Computed values

[r²SCAN] PtPdY₂ (P4/mmm, no. 123): reflectance at a wavelength of 450 nm = 35 %, reflectance at a wavelength of 550 nm = 46 %, reflectance at a wavelength of 633 nm = 54 %, reflectance at a wavelength of 650 nm = 56 %